According to r²SCAN, ZnBeTe2 (P3m1) has a lattice parameter a of 4.151 Å and a c-axis lattice parameter of 6.863 Å.
At the r²SCAN level, Se substituting for O in cubic ReO3 (Pm-3m) (1 in 24) shows a lattice parameter a of 3.739 Å, a ⟨dNN⟩ (dopant site, 2-fold coordination) of 2.379 Å and a ΔV/V (per-atom volumes) of -0.648 %.
According to r²SCAN, Br substituting for Se in Cd2Hg2SeTe3 (Pm) (25% Br) has a lattice parameter a of 7.911 Å, a lattice parameter b of 4.650 Å, a c-axis lattice parameter of 7.988 Å, a ⟨dNN⟩ (dopant site, 4-fold coordination) of 3.097 Å and a ΔV/V (per-atom volumes) of 2.321 %.
According to r²SCAN, PtScY (P-62m) has a lattice parameter a of 7.101 Å, a c-axis lattice parameter of 4.652 Å, a ρ_calc of 8.067 g cm⁻³, an average nearest-neighbour interatomic distance of 2.785 Å and a shortest interatomic contact of 2.680 Å.
According to PBEsol, Sb substituting for Ca in LiCa4B3N6 (Im-3m) (12.5% Sb) has a lattice parameter a of 7.119 Å and a ΔV/V (per-atom volumes) of 2.879 %.
According to HSE06, F substituting for Cl (4-fold site) in BeRbCl3 (C2/m) (sublattice concentration 1/18) has a lattice parameter a of 11.35 Å, a lattice parameter b of 8.855 Å, a c-axis lattice parameter of 5.429 Å, an avg. dopant–NN distance of 1.460 Å and a ΔV/V (per-atom volumes) of -1.357 %.
At the r²SCAN level, Ga2Ag3Sr (P6/mmm) shows a lattice parameter a of 5.789 Å and a c-axis lattice parameter of 4.311 Å.
At the r²SCAN level, Au6CuIn3 (R-3) shows a lattice parameter a of 11.89 Å and a c-axis lattice parameter of 9.270 Å.
At the r²SCAN level, W substituting for Si in Hf5Si3 (P63/mcm) (sublattice concentration 1/12) shows a lattice parameter a of 7.879 Å, a c-axis lattice parameter of 5.526 Å, a ⟨dNN⟩ (dopant site, 11-fold coordination) of 2.863 Å and a ΔV/V (per-atom volumes) of 1.228 %.
At the r²SCAN level, GaPtV (I4mm) shows a lattice parameter a of 2.772 Å, a c-axis lattice parameter of 11.04 Å, a ρ_calc of 12.36 g cm⁻³, an average nearest-neighbour interatomic distance of 2.668 Å and a shortest interatomic contact of 2.657 Å.
According to r²SCAN, Se substituting for B in Mg3BN3 (P63/mmc) (with 25% selenium) has a lattice parameter a of 3.535 Å, a c-axis lattice parameter of 16.32 Å, a ⟨dNN⟩ (dopant site, 2-fold coordination) of 1.809 Å and a ΔV/V (per-atom volumes) of 2.370 %.
According to r²SCAN, SnAsTe3 (P-1) has a lattice parameter a of 4.084 Å, a lattice parameter b of 7.599 Å and a c-axis lattice parameter of 10.72 Å.
According to r2SCAN+rVV10, C substituting for N in r-BN (sublattice concentration 1/32) has a lattice parameter a of 2.507 Å, a c-axis lattice parameter of 9.749 Å, a ⟨dNN⟩ (dopant site, 3-fold coordination) of 1.506 Å and a ΔV/V (per-atom volumes) of 0.405 %.
According to r²SCAN, Bi2AuY (P4/mmm) has a lattice parameter a of 4.859 Å and a c-axis lattice parameter of 4.357 Å.
According to r²SCAN, Au substituting for Ag (next to 2 Ag, 5 Al and 5 Cu) in AlCu2Ag (Pm) (with 12.5% gold) has a lattice parameter a of 4.502 Å, a lattice parameter b of 2.816 Å, a c-axis lattice parameter of 8.946 Å, a ⟨dNN⟩ (dopant site, 12-fold coordination) of 2.727 Å and a ΔV/V (per-atom volumes) of 0.021 %.
According to r²SCAN, Ni substituting for Rh (site 1 of 2) in PdRh4V5 (P4/mmm) (with 12.5% nickel) has a lattice parameter a of 2.684 Å, a c-axis lattice parameter of 18.50 Å, a ⟨dNN⟩ (dopant site, 12-fold coordination) of 2.636 Å and a ΔV/V (per-atom volumes) of -1.259 %.
At the r²SCAN level, Ni3PtCo2Fe2 (Pmm2) shows a lattice parameter a of 3.611 Å, a lattice parameter b of 3.618 Å and a c-axis lattice parameter of 7.104 Å.
At the r²SCAN level, As substituting for P (8-fold site) in Sc3P2 (Pnma) (12.5% As) shows a lattice parameter a of 6.969 Å, a lattice parameter b of 3.791 Å, a c-axis lattice parameter of 14.45 Å, a ⟨dNN⟩ (dopant site, 8-fold coordination) of 2.808 Å and a ΔV/V (per-atom volumes) of 0.984 %.
According to r²SCAN, Sn substituting for Al (site 1 of 5) in Al5In2As6Sb (Cm) (sublattice concentration 1/10) has a lattice parameter a of 18.25 Å, a lattice parameter b of 4.197 Å, a c-axis lattice parameter of 10.16 Å, a ⟨dNN⟩ (dopant site, 4-fold coordination) of 2.706 Å and a ΔV/V (per-atom volumes) of 2.478 %.
At the r²SCAN level, CaPtP (Pmc21) shows a lattice parameter a of 4.355 Å, a lattice parameter b of 8.324 Å, a c-axis lattice parameter of 6.530 Å, a ρ_calc of 7.468 g cm⁻³, an average nearest-neighbour interatomic distance of 2.544 Å and a shortest interatomic contact of 2.281 Å.
At the r²SCAN level, Rh5Y2P2 (P4/mmm) shows a lattice parameter a of 4.077 Å and a c-axis lattice parameter of 8.679 Å.
According to r²SCAN, Mg2Ga9Al (P4/mmm) has a lattice parameter a of 4.088 Å and a c-axis lattice parameter of 12.57 Å.
According to r2SCAN+rVV10, S substituting for Br (next to 3 Mn) in MnFeBr4 (R-3m) (1 in 16) has a lattice parameter a of 3.747 Å, a c-axis lattice parameter of 37.40 Å, a ⟨dNN⟩ (dopant site, 3-fold coordination) of 2.396 Å and a ΔV/V (per-atom volumes) of -1.355 %.
According to r²SCAN, Se substituting for P in MoKPO5Cl (P4/nmm) (sublattice concentration 1/4) has a lattice parameter a of 6.466 Å, a c-axis lattice parameter of 7.504 Å, a ⟨dNN⟩ (dopant site, 4-fold coordination) of 1.935 Å and a ΔV/V (per-atom volumes) of 2.322 %.